First-principles data

GaAlBSb3 [Imm2]
functional: PET-MAD-S 1.6 (machine-learned potential)
E_f: 0.07 eV/atom